First-principles data

| Formula | Space group | Method | Calculated band gap [eV] |
|---|---|---|---|
| Sr₁₆Ca₇TiGeW₇O₄₈ | P1, triclinic | r2SCANh | 3.9 |
| ZnGa₂GeAs₄ | P4̄2c, tetragonal | HSE06 hybrid DFT | 0.9 |